Compound, Space group, Functional, Result
LaTiAg6, P3m1, r2SCAN, magnetic moment per atom 0.00 Bohr magnetons per atom
YReNSeF2, P-1, r2SCAN+rVV10, calculated density 6.84 g/cm³; decomposition energy (negative if stable) 94 meV atom⁻¹